{"formula": "α-MnS", "xc": "rev-vdW-DF2", "remark": "not the ground state", "total magnetic moment per atom [μB per atom]": 2.1}
{"formula": "cubic K₂ReBr₆", "case": "-1.2% biaxial strain in the (001) plane", "xc": "PBE", "remark": "not the ground state", "total magnetic moment per atom [μB per atom]": 0.3}